RuIr₂Zn (P4/mmm) was studied in r²SCAN, where its states at the Fermi level per eV per atom of its element (Ru 4d) equals 1.03, its states at the Fermi level per eV per atom of its element (Ir 5d) equals 0.60 and its states at the Fermi level per eV per atom of its element (Zn 3d) equals 0.019. Within r²SCAN, BaAu₂In₂ (Pnma) is found to have a states at the Fermi level per eV per atom of its element (Ba 5d) of 0.65, a states at the Fermi level per eV per atom of its element (Au 5d) of 0.096, a states at the Fermi level per eV per atom of its element (In 5s) of 0.066 and a states at the Fermi level per eV per atom of its element (In 5p) of 0.73.